Calculated properties

Within r2SCAN meta-GGA, an O atom (bonded to 2 In and 1 Ga; to 2 In, 1 Ga and 1 Zn without the defect; 3.67 Å from the defect) at interstitial H (charge +1; as a hydroxyl; nearest metals Zn at 2.3 Å, Ga at 2.4 Å, In at 2.5 Å, In at 2.8 Å and Zn at 3.0 Å) in a-InGaZnO$_{4}$ (cooling rate 3 K/ps) (remark: such values missed their lab check; a learned potential made the glass; includes a lasting rearrangement of the glass) is found to have a ¹⁷O quadrupolar coupling constant C_Q of 5.22 MHz and an electric field gradient asymmetry parameter of 0.19.

A germanium atom occupying a silicon lattice site neighboring an interstitial hydrogen atom in quartz (silicon(IV) oxide) (No. 154) (charge -1, atom: O with 1 Si at 1.59 Å and 1 Ge at 1.89 Å, 1.7 Å from the defect) was studied in HSE06 ΔSCF on r2SCAN geometries (remark: such values missed their lab check), where its O 1s BE shift vs. pristine crystal equals -2.95 eV.